Simulation summary

- amorphous Ti72Si18O10 (a-Ti72Si18O10), generated by melt quenching: GGA-PBEsol (remark: a learned potential made the glass) typical O–O nearest-neighbor distance 2.88 Å, typical O-to-nearest-Si distance 3.17 Å, typical O-to-nearest-Ti distance 2.01 Å, typical Si–Si nearest-neighbor distance 3.40 Å, typical Si-to-nearest-Ti distance 2.51 Å, typical Ti–Ti nearest-neighbor distance 2.65 Å